Calculated properties

Within r2SCAN+SOC, La2Cu2O5 in Pbam (biaxial ε_∥ = -2.4%, (001) plane) is found to have a computed band gap of 0.00 eV.